Formula  Space group  Theory  Computed band gap [eV]
orthorhombic Cu5MnSe4  Imma, No. 74  hybrid DFT (HSE06)  0.00
triclinic B4La2O9  P-1, No. 2  hybrid DFT (HSE06)  6.94
triclinic H2KS3  P-1, No. 2  hybrid DFT (HSE06)  3.23
rhombohedral Nb2O11S2  R32, No. 155  r2SCAN+rVV10  2.73